the gas-phase ligand exchange Co(acac)2 + AlH(CH3)2 → CoH(acac) + Al(acac)(CH3)2 (acac: acetylacetonate) was studied in r²SCAN-D4//ωB97X-D3(BJ) (remark: not checked against measurements), where its transition-state enthalpy at 298 K (relative to the separated reactants, quartet path, step 1 of 2) equals -84.3 kJ/mol.